| crystal | system | method | remark | shortest bond length between an Cl atom of the adsorbate and an Pt atom of the surface [angstrom] |
|---|---|---|---|---|
| HCl adsorbed on Pt(111), with a quarter layer of O in fcc hollows (2×2) | coverage 0.94 per nm², intact | rev-vdW-DF2 | at best metastable, as a reacted form is lower in r2SCAN+rVV10 | 2.74 |